When AsGaInP [C2] (C2-ordered) is calculated with r2SCAN meta-GGA (remark: doubtful: it includes the strain energy of another functional's geometry), the total energy with respect to the I212121-ordered phase is 1.236 meV atom⁻¹.
We ran DFT (PBE) on GeSSe [Pc] (remark: doubtful: it includes the strain energy of another functional's geometry) and found that its total energy with respect to the I212121-ordered phase is 0.355 meV atom⁻¹.